Calculated properties

Rb2Rh2Cu4P5 in I4/mmm
functional: r²SCAN
net spin moment: 0.0 μB/atom

RhCuGa2 in Cmme
functional: r2SCAN+rVV10
net spin moment: 0.0 μB/atom